Computed values

## SiC in F-43m, Ta on Si's site at the C core of the 90° Shockley partial, Burgers vector 1/6⟨112⟩, line along ⟨110⟩, glide plane (111), core structure: glide set, with the double-period reconstruction, one defect per 12.3 Å of line
dielectric-dependent r²SCAN hybrid on r²SCAN geometries results
remark: the same calculation in r2SCAN missed its lab check in Si
defect–dislocation binding energy for q = +1, positive for attraction: 0.98 eV

## elemental silicon in Fd-3m, #227, Se on Si's site at the Frank partial of interstitial type, Burgers vector 1/3⟨111⟩, line along ⟨110⟩, fault plane (111), core structure: 5/7 ring, with every atom fourfold, one defect per 15.4 Å of line
dielectric-dependent r²SCAN hybrid on r²SCAN geometries results
remark: the same calculation in r2SCAN missed its lab check
segregation energy from the bulk (charge state +1) to the dislocation core (charge state 0), Fermi level at mid-gap, sign chosen so that positive means attraction: 1.37 eV